{"formula": "Bi2 Na1 O6 Sb1", "sg": "#146", "xc": "HSE", "computed electronic band gap [eV]": 4.36}